Simulation summary

Formula	Symmetry	Case	Theory	Result
CdIn2GeAs4	I-42m	Cd on In's site	HSE06	acceptor level (1-/0) above Ev 0.02 eV; acceptor level (1-/0) below Ec 0.45 eV
Y2MnNi3P4	P-4m2	-	r²SCAN + SOC	Mn orbital moment for magnetization along the c axis 0.007 Bohr magnetons; μ_orb of Mn (spins ∥ a) 0.021 Bohr magnetons
P42/mnm TiO2(110) on R-3m CuInO2(01-12)	-	-	r²SCAN+rVV10	separation work 0.57 J m-2; interface dipole Δ 0.40 eV
Ba5P3	P63/mcm	-	HSE06	theoretical min. direct gap 0.87 eV
La12MgCo6	Im-3, no. 204	-	r2SCAN	mean spins by Hirshfeld partitioning (Co) 0.81 μB
BaZnFe6O11	R-3m, no. 166	-	r2SCAN	Weiss constant θ -942 K
MnPd3Au2	Cmmm, no. 65	-	r2SCAN	spectral width of the hyperbolic regime 0.00 eV
Sr3CaZn2	P4mm, no. 99	-	r2SCAN	Sr 4d partial density of states at the Fermi level per eV per Sr atom 0.57; Ca 3d partial density of states at the Fermi level per eV per Ca atom 0.50; Zn 3d partial density of states at the Fermi level per eV per Zn atom 0.005
Zn5Te4Se	P3m1, no. 156	-	HSE06 + SOC	intrinsic σ/τ along c at 600 K 2e-06 ×10¹⁸ per Ω m s; intrinsic σ/τ along c at 900 K 0.00013 ×10¹⁸ per Ω m s
TaFeGa	P-62m, no. 189	-	r²SCAN + SOC	Ga orbital moment for magnetization along the c axis -0.002 Bohr magnetons; Ga orbital magnetic moment (spin quantization axis along [1 −1 0]) -0.002 Bohr magnetons
Ba4SrGaAl5	P-6m2, no. 187	-	r2SCAN	EFG Vzz (Sr) -2.47 ×10²¹ V/m²; η of the EFG at Sr 0.02; magnitude of CQ(Sr) 18.2 MHz; highest ν_NQR(Sr) 3.03 MHz; EFG Vzz (Ga) 6.11 ×10²¹ V/m²; η of the EFG at Ga 0.01
MgTaRhIr	I-4m2	193Ir Mössbauer spectrum	r2SCAN	iridium quadrupole splitting Δ 0.72 mm/s; EFG Vzz (Ir) 4.64 ×10²¹ V/m²; η of the EFG at Ir 0.00